ordered Hf₀.₄Zr₀.₂Ti₀.₄N (Imm2, no. 44), under biaxial strain of -1.6% in the (100) plane; DFT-LDA; volume 10.3 Å³/atom